{"formula": "TaF5 on Al3Ta(110) with Al termination and an Ta precoverage of 17.9 per nm²", "case": "slab area 1.4 × 10⁻¹⁴ cm² per cell", "xc": "optB88-vdW//rev-vdW-DF2", "remark": "the same calculation in rev-vdW-DF2 missed its lab check on clean surfaces; an adsorbed state may be short-lived; it may split as it lands", "adsorption energy E_ads (negative = bound) [eV]": -4.55, "change in E_ads with respect to the pristine surface (positive = less strongly bound) [eV]": -2.21}
{"formula": "amorphous oxide with a metal composition of In:Ga:Zn = 3:1:1", "case": "O atom (bonded to 2 In and 1 Ga at 1.87 to 2.08 Å), quenched sample no. 6, free of defects", "xc": "r²SCAN", "remark": "such values missed their lab check; a learned potential made the glass", "oxygen-17 quadrupolar coupling C_Q [MHz]": 3.70, "asymmetry parameter of the nuclear quadrupole interaction": 0.73}
{"formula": "GaN (11-20) surface, otherwise clean", "case": "reaction NH3(g) + H* → NH2* + H2(g) (exchange with a surface group; the molecule's H atom bonds to the surface group's H atom, and the rest of the molecule stays on the surface) at a surface Ga atom, slab model with a 1.14 nm² lateral cell", "xc": "rev-vdW-DF2//r2SCAN+rVV10", "remark": "not checked against measurements; a higher saddle may lie on the way; the barrier may be largely the molecule's release from another site; the saddle covers only a later part of the step; the saddle covers only part of the step", "reverse reaction barrier relative to the adsorbed product state [eV]": 0.03}
{"formula": "bare rutile SnO2(110)", "case": "reaction Hf(NMe2)4 → Hf(NMe2)3* + NMe2* (dissociative adsorption), 1.29 nm² cell", "xc": "HSE06-D3(BJ)//r2SCAN+rVV10", "remark": "not checked against measurements; an electron probably moves on adsorption; charge probably enters the slab's conduction band, so it's sensitive to the k-mesh and method; its electronic state is in doubt; sensitive to the slab's thickness; the surface has already gained unpaired spins", "adsorption energy of the reactant before it reacts (negative values mean binding) [eV]": -4.34}
{"formula": "hexagonal MoS2", "sg": "P63/mmc", "case": "2H polytype, pure shear stress on the (0001) plane in the [1-100] direction", "xc": "r2SCAN+rVV10", "lowest vibrational frequency of a small supercell strained 4.4% in shear (rigid translations removed, imaginary shown as negative) [THz]": 0.74}
{"formula": "zinc blende AlN co-doped with 25% Mg and 12.5% V on the cation sites", "case": "no applied stress, one SQS realization with cell contents Al30Mg12V6N48", "xc": "DFT-LDA", "remark": "not checked against measurements", "a-axis lattice constant [Å]": 4.427}
{"formula": "layered hexagonal (held flat) AlN with In on 4.17% of the cation sites and Gd on 4.17% of the cation sites", "case": "stress-free, one quasi-random Al44In2Gd2N48 cell", "xc": "DFT-LDA", "remark": "not checked against measurements", "a-axis lattice constant [Å]": 3.324, "lattice parameter c [Å]": 4.207}
{"formula": "monoclinic ZrO2", "case": "germanium substitutional on zirconium adjacent to a titanium substitutional on zirconium, charge +1, spin 1/2, about C1 symmetry, nucleus: Zr with 7 O at 2.02 to 2.32 Å, 2.23 Å from the atom with the most spin", "xc": "PBEsol on HSE06 geometries", "remark": "a lower, rearranged state exists; the isotropic part lacks core polarization", "⁹¹Zr dipolar hyperfine term T (A∥ = a_iso + 2T) [MHz]": -0.76}